First-principles data

formula	symmetry	case	method	remark	result
trigonal InSb	#156	indium-site tellurium, 1/18 substitution	TM	doubtful: the moment doesn't fit the electron count, so bands are partly filled on this k-mesh	net spin moment of the cell 0.750 μB; largest spin moment on one atom 0.139 μB
Cr3Si-type V3Ni	-	nickel-site lead, 1/8 substitution	LDA	-	density of states within about 0.4 eV of the Fermi level 1.358 states/eV per atom
orthorhombic TlPS3(110) surface	#71	slab thickness = 15.4 Å	HSE	-	electron affinity 3.38 eV
RbK3Na2As2	P3m1	neutral H interstitial, 32-atom cell	HSE	-	calculated widest gap near the Fermi level 0.812 eV; calculated gap between filled and empty levels 0.000 eV; largest spin moment on one atom 0.139 μB
tetragonal Ba4PBiO	#107	neutral vacancy on the phosphorus sublattice, 35-atom supercell, referenced to the pure elements	r2SCAN+rVV10	-	defect formation energy 3.71 eV
orthorhombic FePd2Se2	#72	-	GGA-PBEsol	-	volume 15.3 Å³ per atom
tetragonal SrMg2H6	#123	magnesium-site gold, 1/8 substitution	HSE	doubtful	calculated widest gap near the Fermi level 0.538 eV
monoclinic ordered Si2.5Sn1.5C	#8	neutral vacancy on the silicon sublattice (next to 3 C), 30-atom supercell, referenced to the pure elements	rev-vdW-DF2	doubtful: it includes the strain energy of another functional's geometry	defect formation energy 3.87 eV
monoclinic HfZrV2C3N	#10	-	r²SCAN	-	density 8.233 g/cm³; mean distance to the nearest neighbour 2.160 Å; lattice constant a 5.453 Å; lattice constant b 3.147 Å; lattice constant c 10.08 Å; β of the conventional cell 100.4 °
orthorhombic Sc6Rh5Ge(001) surface	#71	slab thickness = 13.7 Å	r²SCAN	-	density of states within about 0.2 eV of the Fermi level 0.523 states/eV per atom
tetragonal Ca2Pd3	#127	-	GGA-PBEsol	doubtful: the cell is unstable against strain in DFT	elastic constant C11 73.48 GPa; elastic constant C12 126.7 GPa; elastic constant C13 53.86 GPa; elastic constant C33 110.3 GPa; elastic constant C44 28.97 GPa
hexagonal NiCu3(11-20) surface	#187	slab thickness = 7.5 Å	HSE	doubtful: it includes the strain energy of another functional's geometry	surface energy 1.38 J/m²